crystal & symmetry & functional & remark & E_mix (ref. K2NaLuF6 and Cs2NaLuF6, both I4/m) [meV/atom] \\
\hline
CsKNaLuF6 & I-4, tetragonal & HISS+SOC & doubtful: the cell and its end members may not have kept one structure & 9.708 \\